Simulation summary

Crystal & Space group & System & Method & Result \\
\hline
SrCaBi4O8 & Cm & - & DFT-LDA & electron effective mass m* 0.46 mₑ \\
hexagonal ditungsten trinitride & - & +3.6% [0001] uniaxial strain, lateral dimensions fixed & DFT-LDA & average DOS within approximately ±0.2 eV of the Fermi level 0.425 states/eV per atom \\